First-principles data

Si–Si cleavage step in silicon wet etching by aqueous HF2⁻ with NH4⁺ (cluster model SiH2(OH)-SiH3), 3 further explicit waters, etchant at 1 mol/L, its parts already together, associative path
functional: PBE0-D3(BJ)/SMD//B3LYP-D4
remark: this method missed its lab check; rough, as its top isn't a saddle
Gibbs energy barrier at 25 °C (largest rise from the reactants or any minimum reached first): 78.1 kJ/mol
log10 of the Eyring rate per bond in s⁻¹ (25 °C, 1 mol/L of preassociated etchant): -0.9

HF2⁻(aq) with NH4⁺(aq) cleaving the Si-Si bond of SiHF-Si on an edge of a ten-atom silicon cluster capped with H modelling a (100) surface, 3 further explicit waters, etchant at 1 mol/L, its parts already together, associative path
functional: r²SCAN-D4/SMD//B3LYP-D4
remark: this method missed its lab check
Gibbs energy barrier at 25 °C (largest rise from the reactants or any minimum reached first): 59.9 kJ/mol
log10 of the Eyring rate per bond in s⁻¹ (25 °C, 1 mol/L of preassociated etchant): 2.3

the aqueous cleavage of the Si-B bond of SiH2(OH)-BH3⁻ (a cluster model of boron-doped silicon) by OH⁻ with N(CH3)4⁺, 3 further explicit waters, etchant at 1 mol/L, its parts already together, direct path with no adduct
functional: ωB97M-V/SMD//B3LYP-D4
remark: this method missed its lab check
Gibbs energy barrier at 25 °C (largest rise from the reactants or any minimum reached first): 142.0 kJ/mol
log10 of the Eyring rate per bond in s⁻¹ (25 °C, 1 mol/L of preassociated etchant): -12.1

the aqueous cleavage of the Si-O bond of Si(OH)3-OSi(OH)3 (a cluster model of SiO2) by HF, 1 further explicit water, etchant at 1 mol/L, an alternative to the lowest path found, associative path
functional: ωB97M-V/SMD//B3LYP-D4
remark: this method missed its lab check
Gibbs energy barrier at 25 °C (largest rise from the reactants or any minimum reached first): 73.0 kJ/mol

GeH2(OH)-SiH3 + OH⁻ + N(CH3)4⁺ reaction (aqueous, Ge-Si cleavage, SiGe cluster model), 3 further explicit waters, etchant at 1 mol/L, its parts already together, associative path
functional: LC-ωPBE-D3(BJ)/SMD//B3LYP-D4
remark: this method missed its lab check; ωB97M-V's barriers for Ge and SiGe are far above those from measured etch rates
Gibbs energy barrier at 25 °C (largest rise from the reactants or any minimum reached first): 98.7 kJ/mol
log10 of the Eyring rate per bond in s⁻¹ (25 °C, 1 mol/L of preassociated etchant): -4.5

F⁻-induced Sn–O bond scission in the SnO2 model cluster SnF3-OSn(OH)3 in water, 3 further explicit waters, etchant at 1 mol/L, an alternative to the lowest path found, a path on which the metal first binds the new group
functional: r²SCAN-D4/SMD//B3LYP-D4
remark: this method missed its lab check; the metal has fewer neighbors than in many solids, so may react far more easily than its film; the metal may hold too few waters; ωB97M-V's barriers on metals are below measured ones; forms with a further bridge, which can be much lower, were left out
Gibbs energy barrier at 25 °C (largest rise from the reactants or any minimum reached first): 91.4 kJ/mol

the aqueous cleavage of the Si-O bond of Si(GeH3)3-OH (a cluster model of SiGe) by OH⁻, 3 further explicit waters, etchant at 1 mol/L, associative path
functional: ωB97M-V/C-PCM//B3LYP-D4
remark: this method missed its lab check
Gibbs energy barrier at 25 °C (largest rise from the reactants or any minimum reached first): 50.9 kJ/mol
log10 of the Eyring rate per bond in s⁻¹ (25 °C, 1 mol/L of etchant): 3.9

F⁻-induced Si–O bond scission in the SiO2 model cluster Si(OSiH3)(OH)2-OSiH3 in water, no further explicit waters, etchant at 1 mol/L, associative path
functional: r²SCAN-D4/SMD//B3LYP-D4
remark: this method missed its lab check; with so few waters the barrier may be far off
Gibbs energy barrier at 25 °C (largest rise from the reactants or any minimum reached first): 40.9 kJ/mol
log10 of the Eyring rate per bond in s⁻¹ (25 °C, 1 mol/L of etchant): 5.6

HF-mediated Si–Ge bond scission in the SiGe model cluster Si(GeH3)(OH)2-GeH3 in water, no further explicit waters, etchant at 1 mol/L, an alternative to the lowest path found, dissociative path
functional: ωB97M-V/C-PCM//B3LYP-D4
remark: this method missed its lab check; ωB97M-V's barriers for Ge and SiGe are far above those from measured etch rates
Gibbs energy barrier at 25 °C (largest rise from the reactants or any minimum reached first): 181.1 kJ/mol

aqueous cleavage of the Si-Si bond of SiH(OSiH3)(SiH3)-SiH3 (a cluster model of silicon's native oxide) by water (helped by H3PO4), 3 further explicit waters, etchant at 1 mol/L, an alternative to the lowest path found, associative path
functional: ωB97M-V/C-PCM//B3LYP-D4
remark: this method missed its lab check
Gibbs energy barrier at 25 °C (largest rise from the reactants or any minimum reached first): 139.1 kJ/mol

aqueous-phase scission of the silicon–germanium bond in SiH2(GeH3)-GeH3 (a molecular model for SiGe) by the HF2⁻ ion, no further explicit waters, etchant at 1 mol/L, associative path
functional: PBE0-D3(BJ)/SMD//B3LYP-D4
remark: this method missed its lab check; with so few waters the barrier may be far off; ωB97M-V's barriers for Ge and SiGe are far above those from measured etch rates
Gibbs energy barrier at 25 °C (largest rise from the reactants or any minimum reached first): 71.3 kJ/mol
log10 of the Eyring rate per bond in s⁻¹ (25 °C, 1 mol/L of etchant): 0.3

aqueous Ge–O cleavage reaction between F⁻ and Ge(OH)3-OSiH3 (a molecular model of the oxide of SiGe), 1 further explicit water, etchant at 1 mol/L, associative path
functional: LC-ωPBE-D3(BJ)/SMD//B3LYP-D4
remark: this method missed its lab check; with so few waters the barrier may be far off
Gibbs energy barrier at 25 °C (largest rise from the reactants or any minimum reached first): 61.2 kJ/mol
log10 of the Eyring rate per bond in s⁻¹ (25 °C, 1 mol/L of etchant): 2.1

aqueous-phase HF2⁻ attack cleaving the B–O linkage of a B(OH)2-OSi(OH)3 cluster representing borosilicate glass, no further explicit waters, etchant at 1 mol/L, associative path
functional: r²SCAN-D4/SMD//B3LYP-D4
remark: this method missed its lab check; with so few waters the barrier may be far off
Gibbs energy barrier at 25 °C (largest rise from the reactants or any minimum reached first): 57.0 kJ/mol
log10 of the Eyring rate per bond in s⁻¹ (25 °C, 1 mol/L of etchant): 2.8

Si(OSiH3)2(SiH3)-H + H2O2 + NH3 reaction in water oxidizing the Si-H bond (cluster model of silicon's native oxide), 3 further explicit waters, etchant at 1 mol/L, its parts already together, multistep oxidation
functional: LC-ωPBE-D3(BJ)/SMD//B3LYP-D4
remark: this method missed its lab check
Gibbs energy barrier at 25 °C (largest rise from the reactants or any minimum reached first): 102.0 kJ/mol
log10 of the Eyring rate per bond in s⁻¹ (25 °C, 1 mol/L of preassociated etchant): -5.1

attack of HF(aq) that breaks the Si–N bond of Si(NH2)2(OH)-NHSiH3 (a cluster representing silicon nitride), 4 further explicit waters, etchant at 1 mol/L, an alternative to the lowest path found, associative path
functional: LC-ωPBE-D3(BJ)/SMD//B3LYP-D4
remark: this method missed its lab check; ωB97M-V's Si-N barriers are far below those from measured etch rates
Gibbs energy barrier at 25 °C (largest rise from the reactants or any minimum reached first): 51.4 kJ/mol

aqueous cleavage of the Si-O bond of Si(SiH3)3-OH (a cluster model of silicon) by OH⁻, 3 further explicit waters, etchant at 1 mol/L, associative path
functional: ωB97M-V/SMD//B3LYP-D4
remark: this method missed its lab check
Gibbs energy barrier at 25 °C (largest rise from the reactants or any minimum reached first): 52.3 kJ/mol
log10 of the Eyring rate per bond in s⁻¹ (25 °C, 1 mol/L of etchant): 3.6
log10 of the second-order Eyring rate constant per bond in L mol⁻¹ s⁻¹ (25 °C, dilute limit): 6.8

the aqueous oxidation of the Si-Si bond of Si(NH2)3-SiH3 (a cluster model of silicon-rich nitride) by HO2⁻, 3 further explicit waters, etchant at 1 mol/L, multistep oxidation
functional: ωB97M-V/C-PCM//B3LYP-D4
remark: this method missed its lab check
Gibbs energy barrier at 25 °C (largest rise from the reactants or any minimum reached first): 38.2 kJ/mol
log10 of the Eyring rate per bond in s⁻¹ (25 °C, 1 mol/L of etchant): 6.1

Si-H bond cleavage in Si(GeH3)3-H (SiGe cluster model) by aqueous NH2O⁻, 3 further explicit waters, etchant at 1 mol/L, an alternative to the lowest path found, associative path
functional: LC-ωPBE-D3(BJ)/SMD//B3LYP-D4
remark: this method missed its lab check; the vibrations don't confirm a saddle
Gibbs energy barrier at 25 °C (largest rise from the reactants or any minimum reached first): 91.9 kJ/mol

Ti(OH)3-NHTi(OH)3 + H2O reaction (aq, Ti–N cleavage, cluster model of oxidized Ti nitride surface), 3 further explicit waters, in pure water, hydrolysis
functional: ωB97M-V/SMD//B3LYP-D4
remark: this method missed its lab check; the metal has fewer neighbors than in many solids, so may react far more easily than its film; the metal may hold too few waters; ωB97M-V's barriers on metals are below measured ones; forms with a further bridge, which can be much lower, were left out
Gibbs energy barrier at 25 °C (largest rise from the reactants or any minimum reached first): 13.8 kJ/mol
log10 of the Eyring rate per bond in s⁻¹ (25 °C, in pure water): 10.4

HF-mediated In–P bond scission in the InP model cluster In(OH)2(H2O)-PH2 in water, 2 further explicit waters, etchant at 1 mol/L, an alternative to the lowest path found, a path on which the metal first binds the new group
functional: r²SCAN-D4/SMD//B3LYP-D4
remark: this method missed its lab check; the metal has fewer neighbors than in many solids, so may react far more easily than its film; the metal may hold too few waters; ωB97M-V's barriers on metals are below measured ones
Gibbs energy barrier at 25 °C (largest rise from the reactants or any minimum reached first): 81.5 kJ/mol

aqueous-phase scission of the silicon–oxygen bond in Si(OSiH3)(OH)2-OSiH3 (a molecular model for SiO2) by the OH⁻ ion, 1 further explicit water, etchant at 1 mol/L, associative path
functional: LC-ωPBE-D3(BJ)/SMD//B3LYP-D4
remark: this method missed its lab check; with so few waters the barrier may be far off
Gibbs energy barrier at 25 °C (largest rise from the reactants or any minimum reached first): 54.1 kJ/mol
log10 of the Eyring rate per bond in s⁻¹ (25 °C, 1 mol/L of etchant): 3.3

Si–Br bond scission by HF2⁻(aq) in the Si(SiH3)3–Br cluster representing a halogen-etched Si surface, 3 further explicit waters, etchant at 1 mol/L, associative path
functional: ωB97M-V/SMD//B3LYP-D4
remark: this method missed its lab check; rough, as its top isn't a saddle
Gibbs energy barrier at 25 °C (largest rise from the reactants or any minimum reached first): 16.5 kJ/mol
log10 of the Eyring rate per bond in s⁻¹ (25 °C, 1 mol/L of etchant): 9.9
log10 of the second-order Eyring rate constant per bond in L mol⁻¹ s⁻¹ (25 °C, dilute limit): 9.9

HF-mediated Al–Sb bond scission in the AlSb model cluster AlCl2(H2O)-SbH2 in water, 3 further explicit waters, etchant at 1 mol/L, a path on which the metal first binds the new group
functional: ωB97M-V/SMD//B3LYP-D4
remark: this method missed its lab check; the metal has fewer neighbors than in many solids, so may react far more easily than its film; the metal may hold too few waters; ωB97M-V's barriers on metals are below measured ones
Gibbs energy barrier at 25 °C (largest rise from the reactants or any minimum reached first): 39.6 kJ/mol
log10 of the Eyring rate per bond in s⁻¹ (25 °C, 1 mol/L of etchant): 5.9

H3PO4-mediated Al–As bond scission in the AlAs model cluster AlCl2(H2O)-AsH2 in water, 3 further explicit waters, etchant at 1 mol/L, an alternative to the lowest path found, a path on which the metal first binds the new group
functional: LC-ωPBE-D3(BJ)/SMD//B3LYP-D4
remark: this method missed its lab check; the metal has fewer neighbors than in many solids, so may react far more easily than its film; the metal may hold too few waters; ωB97M-V's barriers on metals are below measured ones
Gibbs energy barrier at 25 °C (largest rise from the reactants or any minimum reached first): 53.4 kJ/mol